Computed values

## KSb3S5 in P21/c
r2SCAN+rVV10 results
shear modulus G: 11 GPa
Young's modulus: 28 GPa